compound; symmetry; case; theory; result
MgCdHgSe3; C2221; on the lattice of MgCdHgS3; MN12-SX; calculated energy gap 2.37 eV
Ta4Nb3; P6/mmm; -; r2SCAN-L; electronic density of states near the Fermi level (within about 0.2 eV) 0.993 states/eV per atom